At the MACE-MPA-0 (machine-learned potential) level, B at the Si position ($\mathrm{B_{Si}}$) (site 3 of 4) in SiO$_{2}$ in P2$_{1}$/c (sublattice concentration 1/16) shows an energy of substitution of 3.20 eV.

According to r2SCAN, In at the Sn position ($\mathrm{In_{Sn}}$) in SnSiTe$_{3}$ in P$\bar{1}$ (sublattice concentration 1/6) has an energy of substitution of 0.00 eV.

At the PBEsol level, N at the Se position ($\mathrm{N_{Se}}$) in Zr$_{3}$Zn$_{4}$Se in I4/mcm (sublattice concentration 1/4) shows an energy of substitution of 0.09 eV.

At the HSE06 level, In at the Mg position ($\mathrm{In_{Mg}}$) in MgCd$_{3}$Zn$_{2}$O$_{6}$ in Pm (sublattice concentration 1/4) shows an energy of substitution of 2.42 eV.

According to GAM, Br at the O position ($\mathrm{Br_{O}}$) in cubic antiperovskite Ba$_{3}$SnO (sublattice concentration 1/8) (remark: doubtful: it includes the strain energy of another functional's geometry) has an energy of substitution of 2.30 eV.

At the r2SCAN level, Ti substituting for V (9-fold site) in MgV4O10 in Amm2 (1 in 12) shows an energy of substitution of -1.74 eV.

At the r2SCAN level, Tl at the In position ($\mathrm{Tl_{In}}$) (site 2 of 2) in Mg$_{12}$RhIn$_{3}$ in P4/mmm (sublattice concentration 1/6) shows an energy of substitution of 0.21 eV.

At the HSE06 level, Al at the In position ($\mathrm{Al_{In}}$) in Sr$_{2}$Au$_{4}$InSn$_{3}$ in P$\bar{4}$m2 (sublattice concentration 1/4) shows an energy of substitution of -0.11 eV.

At the r2SCAN level, N at the O position ($\mathrm{N_{O}}$) (site 2 of 4) in CaTiGe$_{2}$O$_{7}$ in C2 (sublattice concentration 1/21) shows an energy of substitution of 4.73 eV.

According to r2SCAN, Ce at the La position ($\mathrm{Ce_{La}}$) in LaPdGa$_{5}$ in P4/mmm (sublattice concentration 1/4) has an energy of substitution of -0.12 eV.

According to PET-OMat-S (machine-learned potential), Ta at the Hf position ($\mathrm{Ta_{Hf}}$) in CaY$_{2}$HfAs$_{4}$ in P2/m (sublattice concentration 1/4) has an energy of substitution of 1.91 eV.

According to r2SCAN+SOC, Bi substituting for Sn (next to 1 Ge and 3 Sn) in Sn5Ge7 in P3 (1 in 15) (remark: doubtful: it includes the strain energy of another functional's geometry) has an energy of substitution of 0.73 eV.

At the SCAN+rVV10 level, C substituting for S (6-fold site) in Bi3TeS2 in P-3m1 (1 in 12) (remark: doubtful) shows an energy of substitution of 4.97 eV.

At the PBEsol level, Rb at the Ba position ($\mathrm{Rb_{Ba}}$) (site 1 of 2) in 6H-BaRuO$_{3}$ (sublattice concentration 1/6) shows an energy of substitution of 3.04 eV.

According to PBEsol, Ge at the Si position ($\mathrm{Ge_{Si}}$) (4-fold site) in La$_{2}$Pt$_{4}$InSi$_{3}$ in C222 (sublattice concentration 1/9) has an energy of substitution of 0.02 eV.

According to PBEsol, Zr at the Ca position ($\mathrm{Zr_{Ca}}$) in CaC$_{6}$ in P6$_{3}$/mmc (sublattice concentration 1/8) (remark: doubtful) has an energy of substitution of 1.12 eV.

According to rVV10, I at the S position ($\mathrm{I_{S}}$) in 2H-TaS$_{2}$ (sublattice concentration 1/16) has an energy of substitution of 0.33 eV.

At the HSE06 level, Tl at the Al position ($\mathrm{Tl_{Al}}$) in Y$_{4}$RhAl in F$\bar{4}$3m (sublattice concentration 1/4) shows an energy of substitution of -0.06 eV.

At the PBEsol level, Pd at the Ni position ($\mathrm{Pd_{Ni}}$) in NbFeIrNi in Pmmm (sublattice concentration 1/8) shows an energy of substitution of 0.14 eV.

According to r2SCAN+D3(BJ)-ATM, Ti at the In position ($\mathrm{Ti_{In}}$) in weberite-type MgAg$_{2}$InF$_{7}$ (sublattice concentration 1/4) has an energy of substitution of -3.41 eV.

According to LDA, Ta substituting for Cr in C15 NbCr2 in Fd-3m (1 in 16) (remark: doubtful: it includes the strain energy of another functional's geometry) has an energy of substitution of 0.38 eV.

At the PBEsol level, As at the S position ($\mathrm{As_{S}}$) (site 2 of 5) in ordered HfSnS$_{2.5}$Se$_{1.5}$ in Pm (sublattice concentration 1/10) (remark: doubtful: it includes the strain energy of another functional's geometry) shows an energy of substitution of 2.66 eV.

At the vdW-DF2 level, Ga at the As position ($\mathrm{Ga_{As}}$) (site 1 of 3) in CuGe$_{3}$As$_{4}$ in Pmn2$_{1}$ (sublattice concentration 1/16) (remark: doubtful: it includes the strain energy of another functional's geometry) shows an energy of substitution of -0.69 eV.

At the PET-MAD-S 1.6 (machine-learned potential) level, As substituting for Sn (5-fold site) in LaNiAuSn2 in Cmme (1 in 12) shows an energy of substitution of -0.37 eV.